* diamond cubic Si (space group Fd-3m), Ga on Si's site next to interstitial Mn, charge +1, spin 5/2, about C3v symmetry, nucleus: Si with 4 Si at 2.35 to 2.36 Å, 4.48 Å from the atom with the most spin, mean of 6 alike: PBEsol on HSE06 geometries net spin within the atom's Voronoi cell 0.012 electrons
* 4H-CSi, Si-on-C antisite adjacent to a substitutional vanadium impurity at the Si site, 4H polytype, charge -1, spin 1, on the quasi-cubic site of C and the quasi-cubic site of Si, about C3v symmetry, nucleus: Si with 4 C at 1.84 to 1.89 Å, 3.18 Å from the atom with the most spin, mean of 6 alike: hybrid DFT (HSE06) net spin within the atom's Voronoi cell 0.005 electrons, PAW-sphere s spin population of the atom 0.002 electrons, p-projected spin magnetization within the atom's PAW sphere 0.002 electrons
* HfO4Zr (space group Pc, No. 7), Y–vacancy complex (YZr–VO), polar orthorhombic phase, Hf and Zr in alternate (001) planes, charge 0, spin 1/2, on the O site with 1 Hf and 2 Zr at a mean 2.11 Å, about C1 symmetry, nucleus: Hf with 7 O at 2.04 to 2.27 Å, 3.52 Å from the atom with the most spin: hybrid DFT (HSE06) net spin within the atom's Voronoi cell 0.005 electrons, d contribution to the site's PAW-sphere spin magnetisation 0.004 electrons
* orthorhombic HfO2 (space group Pca2_1, No. 29), substitutional W impurity at the Hf site (WHf), charge -2, spin 1, about C1 symmetry, nucleus: Hf with 8 O at 2.03 to 2.76 Å, 3.7 Å from the atom with the most spin: hybrid DFT (HSE06) (remark: this charge is never the stable one; the electron may be partly the host's own) net spin within the atom's Voronoi cell 0.007 electrons, d contribution to the site's PAW-sphere spin magnetisation 0.007 electrons